DFT results

## bixbyite In2O3 (Ia-3), substitutional S on the O site (S_O), charge +3, spin 1/2, about C1 symmetry, nucleus: In with 5 O at 2.07 to 2.25 Å and 1 S at 2.63 Å, 2.63 Å from the atom with the most spin
DD-PBE0 on HSE06 geometries results
remark: this charge is never the stable one
¹¹⁵In nuclear quadrupole coupling constant: 234 MHz
net unpaired spin inside the atomic Voronoi polyhedron: -0.001 electrons